DFT results

r²SCAN+rVV10 gives orthorhombic ScAlN₂(110) [wurtzite (10-10)] covered by orthorhombic Si₂CN₄(100) a work of separation of 2.50 J/m², a shortest distance across of 1.69 Å and an interface dipole of 1.68 eV.
r²SCAN+rVV10 predicts that tetragonal HgCdTe₂(100) [zincblende (110)] covered by cubic AgSbF₆(110) has a work of separation of 0.602 J/m², a shortest distance across of 2.42 Å and an interface dipole of 1.29 eV.
r²SCAN+rVV10 predicts that cubic Au(100) covered by cubic PaAs(100) has a work of separation of 2.26 J/m², a shortest distance across of 3.13 Å and a contact potential of -1.90 eV.
r²SCAN+rVV10 gives tetragonal HfGeO₄(001) covered by tetragonal HfO₂(001) a work of separation of 2.99 J/m², a shortest distance across of 2.15 Å and an interface dipole of 0.476 eV.
r²SCAN+rVV10 predicts that Fm-3m TiN(100) on I-42d AgInTe2(001) (remark: this method failed a lab check: work of separation) has a work of separation of 0.806 J/m².
r²SCAN+rVV10 predicts that cubic NaI(100) covered by trigonal TiTe₂(0001) (remark: this method failed a lab check: work of separation) has a work of separation of 0.215 J/m².
r²SCAN+rVV10 gives Cu(001) on LiF(001) (rock salt structure) (remark: this method failed a lab check: a work of adhesion's change between two substrates) a work of separation of 0.390 J/m², a work of adhesion (at most twice the metal's surface energy) of 0.387 J/m² and a contact angle of 144 degrees.
r²SCAN+rVV10 gives tetragonal BaAl₂Te₄(100) covered by hexagonal CdSe(101̄0) a work of separation of 0.269 J/m², a shortest distance across of 3.01 Å and an interface dipole of 0.421 eV.
r²SCAN+rVV10 predicts that orthorhombic ZrO₂(100) covered by tetragonal ZrGeO₄(001) has a work of separation of 3.26 J/m², a shortest distance across of 2.12 Å and an interface dipole of -0.105 eV.
r²SCAN+rVV10 predicts that hexagonal MnAs(101̄0) covered by hexagonal Dy(101̄0) has a work of separation of 3.61 J/m², a shortest distance across of 2.86 Å and a contact potential of -1.48 eV.
r²SCAN+rVV10 gives monoclinic TaON(100) covered by monoclinic HfZrO₄(001) [ferroelectric hafnia (100)] a work of separation of 3.22 J/m², a shortest distance across of 2.03 Å and an interface dipole of -0.515 eV.
r²SCAN+rVV10 predicts that Cmc21 Al4CO4(010) on Pnma LaCrO3(110) has a work of separation of 2.74 J/m², a shortest distance across of 1.76 Å and an interface dipole of 1.74 eV.
r²SCAN+rVV10 predicts that cubic La₂O₃(110) covered by rhombohedral KHoS₂(101̄1) has a work of separation of 0.861 J/m², a shortest distance across of 2.17 Å and an interface dipole of 1.40 eV.
r²SCAN+rVV10 gives monoclinic B₄C(010) covered by cubic Al(111), lattice match 2 (remark: this method failed a lab check: work of separation) a work of separation of 3.34 J/m².
r²SCAN+rVV10 predicts that monoclinic Ga₂O₃(100) covered by cubic SrF₂(110) has a work of separation of 0.727 J/m², a shortest distance across of 1.95 Å and an interface dipole of -1.56 eV.
r²SCAN+rVV10 predicts that cubic KBr(100) covered by tetragonal AgGaTe₂(101) has a work of separation of 0.190 J/m², a shortest distance across of 2.82 Å and an interface dipole of 0.630 eV.